Calculated properties

Formula; Space group; Case; Method; Remark; Result
tetragonal Ni2 Ru1 W1; I-4m2; Fe substituting for Ru, substitution level 1/8; SevenNet-0 (machine-learned potential); -; substitution energy 0.04 eV
Fr2PdSb; Amm2; -; DFT-r2SCAN; -; mean atomic volume 43.7 Å³/atom
rhombohedral Au1 Pt3 Sb8; R-3; Sn substituting for Sb (next to 1 Au, 2 Pt and 1 Sb), substitution level 1/16; DFT-r2SCAN; -; D(E) averaged from about 0.4 eV below to about 0.4 eV above E_F 0.239 states/eV per atom
A15 Mo3Sn; Pm-3n; Ti substituting for Sn, substitution level 1/8; optB88-vdW; -; D(E) averaged from about 0.4 eV below to about 0.4 eV above E_F 0.606 states/eV per atom
orthorhombic Ag4 Al1 Ca2 Zn3; C222; Ga substituting for Zn (8-fold site), substitution level 1/9; r2SCAN+SOC; doubtful; D(E) averaged from about 0.4 eV below to about 0.4 eV above E_F 0.384 states/eV per atom
trigonal Pt2 Se6 Sn1; P-31m; nanosheet, 1 ML; r2SCAN+D3(BJ); -; ΔH_f -0.38 eV atom⁻¹
rhombohedral ordered AlP0.125As0.875; R3; Si substituting for P, substitution level 1/4; r2SCAN+D3(BJ)-ATM; doubtful: the k-mesh, or the interpolation on it, may be too coarse; "net spin magnetic moment per cell 0.250 μ_B; largest local spin magnetic moment μ_spin 0.046 μ_B"
SrAuAs; P63/mmc; neutral As vacancy, 24-atom cell, from the pure elements; MS-PBEl; doubtful: it includes the strain energy of another functional's geometry; defect formation energy 2.58 eV
CsNaPbF6; P312; neutral H interstitial, 27-atom cell; DFT-HSE06; -; maximum host-atom displacement Δr_max 1.879 angstrom
B2 NiAl; Pm-3m; V substituting for Ni, 1 in 16; r2SCAN-L; doubtful: it includes the strain energy of another functional's geometry; substitution energy 1.74 eV
monoclinic Al1 In2 P1 Sb2; Cm; Si substituting for Al (next to 2 P and 2 Sb), substitution level 1/6; PET-MAD-S 1.6 (machine-learned potential); -; substitution energy 1.49 eV
tetragonal Al5 Pt4 Rh1(101) surface; P4/m; d_slab = 8.5 Å; r2SCAN+SOC; doubtful: it includes the strain energy of another functional's geometry; specific surface energy 1.61 J/m^2
monoclinic Al1 Ni3 Pd3 Pt1; C2/c; -; EAM (force field); -; "aggregate shear-wave velocity V_S 2.130 km s⁻¹; Debye temperature Θ_D from the average sound velocity 299.3 K"
rhombohedral Cs1 Gd1 Se2; R-3m; -; DFT-HSE06; -; magnetic moment per atom 1.75 Bohr magnetons per atom
monoclinic Al1 In1 N3 Sc1; P2/m; Sn substituting for Al, substitution level 1/4; DFT-HSE06; -; "calculated max. energy gap near E_F 1.174 eV; calculated highest occupied to lowest unoccupied eigenvalue gap 0.000 eV"
orthorhombic O4 Sb1 Ta1; Pnna; N substituting for O (2-fold site), 6.25% N doping; DFT-HSE06; doubtful: two programs disagree under PBEsol; b-axis length 11.98 angstrom